Computed values

Calculations on zircon-type ScVO4 (I41/amd) with DFT (PBEsol) yield a formation energy from the elements of -2.97 eV atom⁻¹.